compound & theory & formation enthalpy [eV per atom] \\
\hline
η-carbide-type Zr$_4$Rh$_2$O & r2SCAN & -1.36 \\